- ferroelectric orthorhombic HfO2, Si_Hf-V_O pair, charge -3, spin 1/2, on the O site with 3 Hf at a mean 2.10 Å, about C1 symmetry, nucleus: Hf with 6 O at 2.03 to 2.23 Å, 3.14 Å from the atom with the most spin: DFT-HSE06 (remark: hardly checked against measurements for such a metal; the electron may be partly the host's own; the orbital term is left out, and may be large; the isotropic part lacks core polarization) principal ¹⁷⁷Hf hyperfine value (smallest in size) 183 MHz, principal ¹⁷⁷Hf hyperfine value (middle in size) 186 MHz, principal ¹⁷⁷Hf hyperfine value (largest in size) 215 MHz
- HfZrO4 (Pc), W on Hf's site next to interstitial H, polar orthorhombic phase, Hf and Zr in alternate (001) planes, charge +1, spin 1, about C1 symmetry, nucleus: Hf with 7 O at 2.04 to 2.26 Å, 3.48 Å from the atom with the most spin: DFT-HSE06 (remark: hardly checked against measurements for such a metal; the isotropic part lacks core polarization) principal ¹⁷⁷Hf hyperfine value (smallest in size) 6.10 MHz, principal ¹⁷⁷Hf hyperfine value (middle in size) 6.40 MHz, principal ¹⁷⁷Hf hyperfine value (largest in size) 7.30 MHz
- wurtzite AlN (P63mc, no. 186), Hf_Al-Sc_Al pair, charge -1, spin 1, about Cs symmetry, nucleus: Hf with 5 N at 2.05 to 2.79 Å, part of the defect and with the most spin: DFT-HSE06 (remark: hardly checked against measurements for such a metal; the orbital term is left out, and may be large; the isotropic part lacks core polarization) principal ¹⁷⁷Hf hyperfine value (smallest in size) 44.0 MHz, principal ¹⁷⁷Hf hyperfine value (middle in size) 44.0 MHz, principal ¹⁷⁷Hf hyperfine value (largest in size) 62.2 MHz
- monoclinic ZrO2, Hf_Zr-Ti_Zr pair, charge -2, spin 1, about C1 symmetry, nucleus: Hf with 7 O at 2.08 to 2.27 Å, part of the defect, 3.4 Å from the atom with the most spin: DFT-HSE06 (remark: hardly checked against measurements for such a metal; the isotropic part lacks core polarization) principal ¹⁷⁷Hf hyperfine value (smallest in size) 3.28 MHz, principal ¹⁷⁷Hf hyperfine value (middle in size) 3.50 MHz, principal ¹⁷⁷Hf hyperfine value (largest in size) 3.65 MHz
- HfSiO4 (I41/amd), B on Si's site next to a vacancy of O, charge +2, spin 1/2, about Cs symmetry, nucleus: Hf with 8 O at 2.10 to 2.31 Å, 4.07 Å from the atom with the most spin: DFT-HSE06 (remark: the isotropic part lacks core polarization) principal ¹⁷⁷Hf hyperfine value (smallest in size) -6.46 MHz, principal ¹⁷⁷Hf hyperfine value (middle in size) -8.84 MHz, principal ¹⁷⁷Hf hyperfine value (largest in size) -9.30 MHz